Iridium on the hafnium site in monoclinic hafnium(IV) oxide (#14) (net spin 1 μB at charge -4 and 0 μB at charge -5, in a metastable form at charge -5) was studied in HSE06 (remark: one charge is never the lowest (negative U); an unsure charge correction; such values missed their lab check), where its relaxation energy (charge -4, from the geometry of charge -5) equals 1.33 eV, its Huang Rhys factor (charge -4, from the geometry of charge -5) equals 54, its effective phonon energy (charge -4, along the -4/-5 configuration coordinate) equals 21 meV, its relaxation energy (charge -5, from the geometry of charge -4) equals 1.23 eV, its Huang Rhys factor (charge -5, from the geometry of charge -4) equals 48 and its effective phonon energy (charge -5, along the -4/-5 configuration coordinate) equals 21 meV.
Within HISS, an oxygen vacancy defect adjacent to tin on the gallium site in indium gallium zinc oxide (InGaZnO₄) (#10) (with its cations ordered, on the O site with 1 Ga + 3 In neighbours at a mean 2.15 Å, net spin 0 μB at charge +3 and 1 μB at charge +2, in a metastable form at charge +2) (remark: one charge is never the lowest (negative U); the pair isn't bound at some charges; such values missed their lab check) is found to have a relaxation energy (charge +3, from the geometry of charge +2) of 1.69 eV, a Huang Rhys factor (charge +3, from the geometry of charge +2) of 93, an effective phonon energy (charge +3, along the +3/+2 configuration coordinate) of 16 meV, an effective phonon energy (charge +2, along the +3/+2 configuration coordinate) of 20 meV and an emission width at 0 K (hole capture at charge +2) of 0.46 eV.
Interstitial Na in alpha-quartz SiO2 (P3221) (net spin 0 μB at charge +1 and 1 μB at charge 0) was studied in HSE06 (remark: one charge is never the lowest (negative U); such values missed their lab check), where its relaxation energy (charge +1, from the geometry of charge 0) equals 3.37 eV.
Within r²SCAN, a carbon vacancy defect adjacent to titanium on the silicon site in 4H-carborundum (#186) (on the hexagonal site of C and the quasi-cubic site of Si, net spin 1 μB at charge -1 and 0 μB at charge -2) (remark: such values missed their lab check) is found to have a relaxation energy (charge -1, from the geometry of charge -2) of 0.41 eV, a Huang Rhys factor (charge -1, from the geometry of charge -2) of 7.4, an effective phonon energy (charge -1, along the -1/-2 configuration coordinate) of 47 meV, a relaxation energy (charge -2, from the geometry of charge -1) of 0.40 eV, a Huang Rhys factor (charge -2, from the geometry of charge -1) of 7.2 and an effective phonon energy (charge -2, along the -1/-2 configuration coordinate) of 49 meV.
Within r²SCAN, a vacancy of N next to a vacancy of Si in β-Si3N4 (P63/m) (on the N site with 3 Si neighbours at a mean 1.73 Å, net spin 2 μB at charge +1 and 1 μB at charge 0) (remark: such values missed their lab check) is found to have a relaxation energy (charge +1, from the geometry of charge 0) of 0.55 eV, a Huang Rhys factor (charge +1, from the geometry of charge 0) of 9.0, an effective phonon energy (charge +1, along the +1/0 configuration coordinate) of 46 meV, a relaxation energy (charge 0, from the geometry of charge +1) of 0.68 eV, a Huang Rhys factor (charge 0, from the geometry of charge +1) of 12 and an effective phonon energy (charge 0, along the +1/0 configuration coordinate) of 48 meV.
A nitrogen vacancy defect in wurtzite aluminium nitride (#186) (net spin 1 μB at charge 0 and 0 μB at charge -1) was studied in HISS (remark: the spin is unsure; such values missed their lab check), where its relaxation energy (charge 0, from the geometry of charge -1) equals 0.91 eV, its Huang Rhys factor (charge 0, from the geometry of charge -1) equals 16, its effective phonon energy (charge 0, along the 0/-1 configuration coordinate) equals 51 meV, its relaxation energy (charge -1, from the geometry of charge 0) equals 0.88 eV, its Huang Rhys factor (charge -1, from the geometry of charge 0) equals 15 and its effective phonon energy (charge -1, along the 0/-1 configuration coordinate) equals 52 meV.
Within HSE06, substitutional carbon adjacent to substitutional arsenic in diamond cubic elemental silicon (#227) (net spin 0 μB at charge +1 and 1 μB at charge 0) (remark: the pair isn't bound at some charges; from an extrapolated curve; such values missed their lab check) is found to have a relaxation energy (charge 0, from the geometry of charge +1) of 0.46 eV and a Huang Rhys factor (charge 0, from the geometry of charge +1) of 23.
Within HISS, nitrogen on the oxygen site in monoclinic gallium sesquioxide (on the O site with 3 Ga neighbours at a mean 1.91 Å, net spin 1 μB at charge +2 and 0 μB at charge +1, in a metastable form at charge +1) (remark: such values missed their lab check) is found to have a relaxation energy (charge +2, from the geometry of charge +1) of 2.11 eV, a Huang Rhys factor (charge +2, from the geometry of charge +1) of 68, an effective phonon energy (charge +2, along the +2/+1 configuration coordinate) of 28 meV, a relaxation energy (charge +1, from the geometry of charge +2) of 1.69 eV, a Huang Rhys factor (charge +1, from the geometry of charge +2) of 53 and an effective phonon energy (charge +1, along the +2/+1 configuration coordinate) of 28 meV.
Strontium on the gallium site in hexagonal gallium mononitride (net spin 1 μB at charge 0 and 0 μB at charge -1) was studied in r²SCAN (remark: such values missed their lab check), where its relaxation energy (charge 0, from the geometry of charge -1) equals 0.27 eV, its Huang Rhys factor (charge 0, from the geometry of charge -1) equals 8.0, its effective phonon energy (charge 0, along the 0/-1 configuration coordinate) equals 19 meV, its relaxation energy (charge -1, from the geometry of charge 0) equals 0.46 eV, its Huang Rhys factor (charge -1, from the geometry of charge 0) equals 14 and its effective phonon energy (charge -1, along the 0/-1 configuration coordinate) equals 25 meV.
Within DD-r2SCAN, chromium on the zirconium site in monoclinic zirconium(IV) oxide (net spin 1 μB at charge +1 and 2 μB at charge 0) (remark: such values missed their lab check) is found to have a relaxation energy (charge +1, from the geometry of charge 0) of 1.09 eV, a Huang Rhys factor (charge +1, from the geometry of charge 0) of 27, an effective phonon energy (charge +1, along the +1/0 configuration coordinate) of 35 meV, a relaxation energy (charge 0, from the geometry of charge +1) of 1.31 eV, a Huang Rhys factor (charge 0, from the geometry of charge +1) of 35 and an effective phonon energy (charge 0, along the +1/0 configuration coordinate) of 33 meV.